r2SCAN gives Ga1 In5 Sb6 (C2/m) a shortest distance from In to its first shell of neighbours of 2.992 Å and a longest distance from In to its first shell of neighbours of 3.099 Å.